Calculated properties

When Au on a lattice site (AuC) in diamond (carbon) (charge -2, spin 1/2, about Cs symmetry, nucleus: C with 4 C at 1.52 to 1.55 Å, 2.32 Å from the atom with the most spin, mean of 2 alike) is calculated with DD-PBE0 on HSE06 geometries, the isotropic ¹³C hyperfine coupling a is 32.2 MHz, the axial ¹³C hyperfine coupling b (A∥ = a + 2b) is 2.87 MHz and the net spin on the atom (in its Voronoi cell) is 0.025 electrons.